At the r2SCAN (on a learned potential's structures, which DFT didn't relax again where its forces were small, with any size correction from that potential's own relaxations) level, Zr5Al6 in Cmmm (ion: Al, by: vacancy, directions: 1) shows a migration barrier for Al by vacancies along the easiest path of 0.83 eV.